First-principles data

With r2SCAN+rVV10, we obtain for ZnTi$_{4}$Se$_{8}$I in R3m a bulk modulus B of 18 GPa.